r2SCAN+rVV10 run on Cmcm SrSn(010) on F-43m YNiBi(110) finished: shortest distance across = 2.99 Å, interface dipole = -1.54 eV
r2SCAN meta-GGA run on Sc5Si3 in contact with Si(100), with segregated Ag finished: interface energy = 0.78 J/m²